Computed values

With DFT-r2SCAN, we obtain for TiSnSb (Fddd) a shear modulus of 53 GPa and a Young's modulus of 134 GPa.
Calculations on a (10-10)-oriented surface of Fe₃Ni₁₃ intermetallic (P-6m2) with DFT-r2SCAN yield a surface energy of 2.32 J/m².
Calculations on ternary skutterudite Rh2Ge3S3 (R-3) (temperature: 300, mass of: Rh, mass: 300.0) with Boltzmann equation in r2SCAN, with Rh's mass set to 300 yield a mean lattice thermal conductivity at 300 K by the Boltzmann equation in r2SCAN, with one element's mass changed of 13.27 W/(m K), a lattice thermal conductivity in its best direction at 300 K by the Boltzmann equation in r2SCAN, with one element's mass changed of 13.63 W/(m K), a lattice thermal conductivity in its worst direction at 300 K by the Boltzmann equation in r2SCAN, with one element's mass changed of 13.09 W/(m K), a ratio of the best direction's lattice thermal conductivity to the worst's at 300 K by the Boltzmann equation in r2SCAN, with one element's mass changed of 1.04, a mean lattice thermal conductivity with one isotope of each element at 300 K by the Boltzmann equation in r2SCAN, with one element's mass changed of 13.37 W/(m K) and a mean width of the phonons, as a share of their frequency, at 300 K by the Boltzmann equation in r2SCAN, with one element's mass changed of 0.60 %.
Calculations on CsSrI₃ (cesium strontium iodide) (Cmcm) with r2SCAN+rVV10 yield a calculated band gap of 4.18 eV.